Computed values

compound & space group & system & functional & remark & formation energy with the Fermi level at midgap [eV] \\
\hline
Ag₃Sn₂Si₃P₆ & I4̄3m & As on the P site, at the defect's most favorable μ limit & r2SCAN with HSE06 band edges & - & -0.05 \\
beta-LiAsSe₂ & - & Se vacancy defect, 4a site at x = 0.01, y = 0.26, z = 0.52, growth conditions giving the lowest defect formation energy & r2SCAN with HSE06 band edges & further charges may be stable & 0.96 \\
Cu₂CdGeSe₂S₂ & C2 & interstitial H, at the defect's most favorable μ limit & r2SCAN with HSE06 band edges & - & 1.52 \\
AgAsTeO6 & P-31c & Sr on Ag's site, in equilibrium with the phases into which the crystal would decompose & r2SCAN with HSE06 band edges & further charges may be stable & 0.24 \\
benitoite-type BaSi₄O₉ & - & C on the O site, Wyckoff site 6k, x = 0.4, y = 0.26, z = 0.25, growth conditions minimizing the defect formation energy & r2SCAN with HSE06 band edges & further charges may be stable & 4.11 \\
Cd5SeS4 & R3m & Fe on Cd's site, site 3a at 0 0 0, in the growth that favours it most & r2SCAN+rVV10 with HSE06 band edges & - & 0.25 \\
ZrOS & P2₁3 & Cl on the O site, at the defect's most favorable μ limit & r2SCAN with HSE06 band edges & - & 1.46 \\
CdZn4Se5 & I-4m2 & Li on Zn's site, site 4e at 0 0 0.39, in the growth that favours it most & r2SCAN with HSE06 band edges & - & 0.06 \\